Calculated properties

formula & symmetry & system & functional & result \\
\hline
orthorhombic Al1 Cu1 In1 Te4 & C222$_1$, orthorhombic & - & r2SCAN+rVV10 & density 5.41 g/cm³; energy above competing phases 19 meV/atom; cohesive energy 3.30 eV/atom \\
tetragonal Be1 Fe1 Si1(1 1 0) & P4/nmm, tetragonal & without spin polarization & r2SCAN & surface energy 2.04 J/m2 \\
cubic Be4 Cu1 Li1 & F$\bar{4}$3m, cubic & - & r2SCAN & formation energy -0.07 eV/atom \\
triclinic As6 Br2 Ca1 Hg3 O18 & P1, triclinic & - & HSE06 & calculated band gap 2.84 eV \\